DFT results

1. CoNiInBi (Pmn2₁): HSE06 hybrid DFT theoretical band gap 0.00 eV
2. PdAuSn₈ (C222), (1+1) SL: HSE06 hybrid DFT theoretical band gap 0.00 eV
3. HgAsP (R3m): WC theoretical band gap 0.00 eV
4. Cr₂FeAl (Immm): vdW-DF-C09 theoretical band gap 0.00 eV
5. La₂AgAuIn₆ (P4mm), (1+1) SL: HSE06 hybrid DFT theoretical band gap 0.00 eV
6. NbAsP (P2/m), (1+1) SL: LAK theoretical band gap 0.00 eV
7. SrMg2InO (P4/mmm): WC theoretical band gap 0.00 eV
8. Os₄Ga (I4/m): optB86b-vdW theoretical band gap 0.00 eV